Simulation summary

1. Hf-Rh-Au compound HfRhAu$_{2}$ (P4/nmm, #129): DFT-r2SCAN L* value 74, colour parameter a* -1, b* coordinate in CIELAB colour space -5, chroma C* 5
2. Sc-Ni-Au compound Sc$_{5}$NiAu$_{4}$ (P4/mmm, #123): DFT-r2SCAN L* value 64, colour parameter a* 11, b* coordinate in CIELAB colour space 4, chroma C* 12
3. Bi$_{2}$AgTeS$_{3}$ (R-3m, #166): r2SCAN+rVV10 L* value 68, colour parameter a* -2, b* coordinate in CIELAB colour space -4, chroma C* 5
4. Ca-La-Ag compound Ca$_{2}$LaAg$_{4}$ (Immm, #71): DFT-r2SCAN L* value 83, colour parameter a* 1, b* coordinate in CIELAB colour space 3, chroma C* 3
5. zirconium gold boride (Zr$_{5}$Au$_{3}$B) (P6$_{3}$/mcm, #193): DFT-r2SCAN L* value 80, colour parameter a* 4, b* coordinate in CIELAB colour space 8, chroma C* 9
6. W-Al compound W$_{2}$Al (P-3m1, #164): DFT-r2SCAN L* value 75, colour parameter a* -1, b* coordinate in CIELAB colour space -2, chroma C* 2
7. ordered CaIn$_{1.5}$Ga$_{0.5}$ (P3m1, #156): DFT-r2SCAN L* value 86, colour parameter a* 0.00, b* coordinate in CIELAB colour space 3, chroma C* 3
8. Sr-Ca-Mg compound Sr$_{3}$Ca$_{2}$Mg (Cmmm, #65): DFT-r2SCAN L* value 83, colour parameter a* 4, b* coordinate in CIELAB colour space 9, chroma C* 10
9. Zr-Pd-Al compound ZrPdAl$_{2}$ (P4/mmm, #123): DFT-r2SCAN L* value 77, colour parameter a* -2, b* coordinate in CIELAB colour space 4, chroma C* 5
10. Pd-Ga-Al compound Pd$_{6}$GaAl$_{2}$ (P4$_{2}$/mnm, #136): DFT-r2SCAN L* value 79, colour parameter a* 2, b* coordinate in CIELAB colour space 5, chroma C* 5
11. Pd-Cu-Au compound Pd$_{2}$Cu$_{2}$Au$_{5}$ (P-1, #2): DFT-r2SCAN L* value 81, colour parameter a* 2, b* coordinate in CIELAB colour space 6, chroma C* 6
12. 1T-MoS$_{2}$ (P-3m1, #164): r2SCAN+rVV10 L* value 66, colour parameter a* 5, b* coordinate in CIELAB colour space 11, chroma C* 12